{"compound": "ferroelectric t-BaTiO3(001) (P4mm) between (001)-oriented iron plates with no voltage across them", "system": "17 cation planes thick, ending in TiO2, bcc Fe strained to fit the film, abrupt single-domain model, at the interface that the polarization points toward", "method": "r2SCAN+rVV10", "remark": "not checked against measurements", "number of contacts from film O to electrode Fe, normalized by interface area [per nm²]": 12.7, "shortest O(film)–Fe(electrode) distance [Å]": 1.92, "interatomic distance averaged over O(film)···Fe(electrode) contacts [Å]": 1.92, "number of contacts from film Ti to electrode Fe, normalized by interface area [per nm²]": 31.8, "shortest Ti(film)–Fe(electrode) distance [Å]": 2.72, "interatomic distance averaged over Ti(film)···Fe(electrode) contacts [Å]": 2.84}